DFT results

hybrid DFT (HSE06) gives AgMnScCl6 (P-31c, no. 163) a calculated least direct gap of 4.11 eV. DFT (r2SCAN) gives CsDy(SeO4)2 (P-3, no. 147) (remark: 4f levels left out) a calculated least direct gap of 4.97 eV. r²SCAN+U gives V2Sb(PO4)3 (C2/c, no. 15) a calculated least direct gap of 1.62 eV and a calculated band gap with spin-orbit coupling of 1.54 eV. hybrid DFT (HSE06) predicts that Cs4Tc6S13 (C2/c, no. 15) has a calculated least direct gap of 1.69 eV and a calculated band gap with spin-orbit coupling of 1.69 eV. hybrid DFT (HSE06) gives Hg3TeO6 (Ia-3, no. 206) a calculated least direct gap of 2.56 eV, a calculated band gap with spin-orbit coupling of 2.54 eV and a calculated least direct gap with spin-orbit coupling of 2.54 eV. hybrid DFT (HSE06) predicts that tetragonal Nd2MoO6 (I41/acd, no. 142) (remark: 4f levels left out) has a calculated least direct gap of 3.98 eV. hybrid DFT (HSE06) predicts that PbCePa2O8 (I-4m2, no. 119) has a calculated least direct gap of 1.43 eV, a calculated band gap with spin-orbit coupling of 1.19 eV and a calculated least direct gap with spin-orbit coupling of 1.28 eV. hybrid DFT (HSE06) predicts that C18H18FNO (P-1, no. 2) has a calculated least direct gap of 4.14 eV and a calculated band gap with spin-orbit coupling of 4.11 eV. hybrid DFT (HSE06) gives Sr2LaPaN4 (P2/m, no. 10) a calculated least direct gap of 1.70 eV, a calculated band gap with spin-orbit coupling of 1.50 eV and a calculated least direct gap with spin-orbit coupling of 1.50 eV. hybrid DFT (HSE06) predicts that CsAuP (Cmce, no. 64) has a calculated least direct gap of 1.97 eV, a calculated band gap with spin-orbit coupling of 1.37 eV and a calculated least direct gap with spin-orbit coupling of 1.90 eV. hybrid DFT (HSE06) gives CsLiS (P4/nmm, no. 129) a calculated least direct gap of 3.45 eV and a calculated band gap with spin-orbit coupling of 3.41 eV. hybrid DFT (HSE06) gives KPb2P5O15 (Pc) a calculated least direct gap of 5.78 eV, a calculated band gap with spin-orbit coupling of 5.30 eV and a calculated least direct gap with spin-orbit coupling of 5.30 eV.